DFT results

We ran DFT (LDA) on the (111) face of L12 titanium trialuminide (9.1 Å thin film) and found that its WF is 4.6 eV.

When a slab model of the (100) surface of SrRhZn (film thickness ~9 Å, plane indexed on the ordered lattice, Ru replacing the outermost Rh atoms) is calculated with rMS-RPBEl, the calculated bandgap energy is 0.0 eV.

We ran hybrid DFT (HSE06) on a neutral Zr-on-Ta antisite (site 3 of 5) in Zr3Ta5C8 (Cm) (48-atom cell) and found that its density of electronic states g(E) within roughly 0.4 eV on either side of the Fermi level is 0.217 states/eV per atom.

We ran DFT (r2SCAN) on NaI3O8 (P-4, tetragonal) and found that its calculated widest gap in the density of states around EF is 3.740 eV and its calculated E_gap (HOMO-LUMO) is 3.740 eV.

When Sn5GeSi2C4 (P1, triclinic) is calculated with DFT (r2SCAN), the mean nearest-neighbour distance of Sn is 2.280 Å.

When the (10-11) face of InSnBr3 (R-3, rhombohedral) (12.8 Å thin film) is calculated with hybrid DFT (HSE06), the electron affinity χ is 3.2 eV.

When a Zr-for-Ba substitution (Zr_Ba) in BaTa4O6 (P4/mmm, tetragonal) (site fraction 1/4) is calculated with HSEsol (remark: doubtful: a missing or small moment may come from starting with too little spin, or none), the density of electronic states g(E) within roughly 0.4 eV on either side of the Fermi level is 0.202 states/eV per atom.

We ran hybrid DFT (HSE06) on Sc3Ag2Ga4 (C2/m, monoclinic) (remark: doubtful: it includes the strain energy of another functional's geometry) and found that its E_form is -0.5 eV atom⁻¹.

We ran HISS on an Y-for-Hf substitution (Y_Hf) in dihafnium sulfide (P63/mmc, hexagonal) (site fraction 1/16) and found that its density of electronic states g(E) within roughly 0.4 eV on either side of the Fermi level is 0.244 states/eV per atom.

When a 2D form of MgTeMoO6 is calculated with hybrid DFT (HSE06), the calculated widest gap in the density of states around EF is 4.356 eV and the calculated E_gap (HOMO-LUMO) is 4.356 eV.

We ran DFT (LDA) on a neutral Mg-site vacancy (V_Mg) (next to 4 Al and 8 Mg) in Mg6InAl (P4/mmm, tetragonal) (32-atom supercell) and found that its density of electronic states g(E) within roughly 0.4 eV on either side of the Fermi level is 0.431 states/eV per atom.

We ran DFT (PBEsol) on a neutral V-on-Ir antisite (next to 8 Ir, 2 Rh and 2 V) in VIr6Rh (P4/mmm) (32-atom cell) and found that its density of electronic states g(E) within roughly 0.4 eV on either side of the Fermi level is 0.888 states/eV per atom.